First-principles data

Compound	Symmetry	Case	Method	Remark	Result
WO3	Pm-3m	+0.5% biaxial strain in the (001) plane	PET-OMat-S (machine-learned potential)	without LO-TO splitting	top optical phonon 618 cm⁻¹
In5GaSe5S	P3m1, No. 156	uniaxially strained by -1.5% along [1-100]	PBE+D3(BJ)	-	volume 28 Å³ per atom